First-principles data

We ran DD-r²SCANH with spin-orbit coupling on K2ZnI4 in P21 and found that its theoretical band gap is 5.48 eV.
We ran r²SCAN+rVV10 on monoclinic silane (SiH₄) in P2₁/c and found that its volume is 12.2 Å³ per atom.
When C15 LaPt₂ in Fd3̄m is calculated with r²SCAN, the density is 14.68 g/cm³, the energy above competing phases is 10 meV/atom, the cohesive energy is 6.25 eV/atom and the states at Fermi level is 0.30 per eV per atom.
We ran r²SCAN+rVV10 on rhombohedral NaO₆RuW in R3 and found that its magnetic moment is 0.00 μB per atom.